Calculated properties

Task: estimate the DFT-r2SCAN result for Sc4CN (space group P2/m, no. 10).
Answer: cell volume per atom 17.0 Å3/atom

Task: estimate the DFT-r2SCAN result for CaFeHf2N4 (space group Cmcm, no. 63).
Answer: cell volume per atom 12.3 Å3/atom

Q: What does DFT-r2SCAN give for Ca3Ir2Zn3 (space group Pnma)?
A: The cell volume per atom is 21.2 Å3/atom.

Q: What does r2SCAN+U give for Hg2CdMnO6 (space group P-1, no. 2)?
A: The cell volume per atom is 15.2 Å3/atom.

Q: What does DFT-r2SCAN give for NaPbCuS2 (space group P2/c, no. 13)?
A: The cell volume per atom is 24.1 Å3/atom.

Task: estimate the DFT-r2SCAN result for Rh5Sn3 (space group Cmmm).
Answer: cell volume per atom 16.0 Å3/atom

Q: What does r2SCAN+rVV10 give for Fr2CdSe2 (space group Ibam, no. 72)?
A: The cell volume per atom is 39.3 Å3/atom.

Q: What does DFT-r2SCAN give for BaAg4Sn6 (space group P-6m2, no. 187)?
A: The cell volume per atom is 25.2 Å3/atom.

Task: estimate the DFT-r2SCAN result for CaY2Sc (space group R3m, no. 160).
Answer: cell volume per atom 33.0 Å3/atom

Q: What does DFT-r2SCAN give for Sc4Ru2RhGa (space group R-3m, no. 166)?
A: The cell volume per atom is 16.9 Å3/atom.

Q: What does DFT-r2SCAN give for Ba4Mg3 (space group I4/mmm)?
A: The cell volume per atom is 46.2 Å3/atom.

Task: estimate the DFT-r2SCAN result for CaAuZn11 (space group C2/m, no. 12).
Answer: cell volume per atom 15.8 Å3/atom